Calculated properties

* CH3C(C)CH2 adsorbed on Mo/N-terminated β-Mo2N(001): optB88-vdW//rev-vdW-DF2 (remark: the same calculation in rev-vdW-DF2 missed its lab check) formation energy relative to CH₄(g) and H₂(g) 2.69 eV
* bare W(110), WCl5 adsorbed, 1.13 nm² cell, gas at 10 Pa: transition-state theory on optB88-vdW//r²SCAN+rVV10 (remark: not checked against measurements; a lower, reacted state exists) log10 θ_mol,eq (fractional, non-reactive) at 250 °C 0.0
* free-standing ZrO₂ slab (parent phase: monoclinic P21/c, orientation: (001), cation layers: 4), relaxed in-plane lattice parameters, as-cut surface areas, clean surfaces: r²SCAN+rVV10 (remark: not checked against measurements; the film left that phase as it relaxed, and what it became depends on the search) slab energy in excess of the bulk crystal divided by the total area of both surfaces 1.230 J/m2, E_rel (reference: bulk monoclinic P21/c) 515.2 meV per cation, magnitude of the vacuum-level step across the film 0.00 eV
* Si-H bond breaking in Si(OH)F₂-H (etch species: OH⁻, solvent: water), plus 3 explicit H2O, etchant conc. 1 M, proceeding associatively on a path other than the lowest found: LC-ωPBE-D3(BJ)/SMD//B3LYP-D4 (remark: this method missed its lab check) Gibbs free energy barrier at 25 °C (largest rise from the reactants or any preceding minimum) 93.0 kJ/mol